## RuGeSi in P4/nmm, (001) surface, slab thickness = 10.7 Å
HSE06 results
remark: doubtful: it includes the strain energy of another functional's geometry
surface energy per unit area: 1.19 J/m²

## CrRh5 in P-62m, (10-10) surface, 12.0 Å film
HSE12s results
remark: doubtful: it includes the strain energy of another functional's geometry
surface energy per unit area: 2.48 J/m²